Be1 Hg1 S2 in I-42d, No. 122, (110) surface; band alignment in G0W0 (on r2SCAN's bands); G0W0 ionization potential: 7.06 eV; depth of the G0W0 conduction band minimum below the vacuum level at the most stable surface: 4.23 eV